DFT results

Formula	System	Method	Remark	Energy of the heaped or upright form less the flat-lying form [eV]
adsorbed gold cluster of 4 atoms on single-layer MoSe2	unreacted with the surface	rev-vdW-DF2	the same calculation in r2SCAN+rVV10 missed its lab check; the flat form isn't level	-0.86
Sb_3/θ-TaN(0001):NH (1 ML, on the next N sites)	unreacted with the surface	PBEsol	the same calculation in r2SCAN+rVV10 missed its lab check; an idealized termination	0.20